Crystal  Theory  Remark  Minimum adatom–F distance in the ground-state adsorption geometry [Å]  Adatom height at the lowest-energy site, relative to the outermost atom of the clean surface [Å]  abs(m_s) of the adatom from Hirshfeld partitioning, lowest-energy adsorption site [μB]
isolated Al adatom on F-covered Si(111) (F bound 1:1 to the top-layer Si atoms)  r2SCAN+rVV10  may depend on the cell and k-mesh; an idealized termination  2.05  1.28  0.00